First-principles data

With r²SCAN, we obtain for B20 NiSi (001) (6.8 Å thick film) a surface energy γ of 0.95 J m-2.
With GGA-PBE, we obtain for GaIn<sub>2</sub>As<sub>3</sub> (11-20) in P3m1 (4.3 Å thick film) a surface energy γ of 0.36 J m-2.
Calculations on marcasite CrSb<sub>2</sub> (010) (6.9 Å thick film) with SevenNet-0 (machine-learned potential) (remark: not the ground state) yield a surface energy γ of 0.62 J m-2.
Calculations on the (11-20) surface of Nb2CoCuSn2 in P3m1 (4.3 Å film) with GGA-PBE (remark: doubtful: it includes the strain energy of another functional's geometry) yield a surface energy γ of 1.01 J m-2.
Calculations on O'3-NiNaO<sub>2</sub> (100) (7.5 Å thick film) with GGA-PBEsol yield a surface energy γ of 0.93 J m-2.
Calculations on zinc blende ZnS (110) (3.8 Å thick film) with GGA-PBE (remark: doubtful: it includes the strain energy of another functional's geometry) yield a surface energy γ of 0.32 J m-2.
With SevenNet-l3i5 (machine-learned potential), we obtain for delta-SnAu (10-10) in P6<sub>3</sub>/mmc (7.5 Å thick film) a surface energy γ of 0.32 J m-2.
Calculations on Cu<sub>3</sub>KS<sub>2</sub> (100) in C2/m (13.2 Å thick film) with GGA-PBEsol yield a surface energy γ of 0.50 J m-2.
With WC, we obtain for ordered ZnSe<sub>0.2</sub>Te<sub>0.8</sub> (11-20) in R3m (4.2 Å thick film) (remark: doubtful: it includes the strain energy of another functional's geometry) a surface energy γ of 0.31 J m-2.
Calculations on the (001) surface of rock-salt RbF in Fm-3m (8.6 Å film) with SevenNet-0 (machine-learned potential) yield a surface energy γ of 0.15 J m-2.
Calculations on PtK<sub>2</sub>Si<sub>2</sub> (11-20) in P-3m1 (5.7 Å thick film) with GGA-PBE (remark: doubtful: the cells may differ in a second way, such as a distortion that only some of them made, so their differences needn't come from the stated change) yield a surface energy γ of 0.17 J m-2.
With MACE-MPA-0 (machine-learned potential), we obtain for C49 TiSi<sub>2</sub> (001) (7.1 Å thick film) a surface energy γ of 1.89 J m-2.
With DFT-LDA, we obtain for B20 CoSi (001) (8.9 Å thick film) (remark: doubtful: it includes the strain energy of another functional's geometry) a surface energy γ of 2.37 J m-2.
With GGA-PBEsol, we obtain for the (100) surface of PdNiGe2 in Pmn21 (7.0 Å film) a surface energy γ of 1.48 J m-2.
With SevenNet-0 (machine-learned potential), we obtain for the (11-20) surface of Co2NiSi6 in P-3m1 (7.5 Å film) a surface energy γ of 1.02 J m-2.
With GGA-PBE, we obtain for the (100) surface of GaAlO3 in Pmn21 (6.1 Å film) (remark: doubtful: it includes the strain energy of another functional's geometry) a surface energy γ of 0.87 J m-2.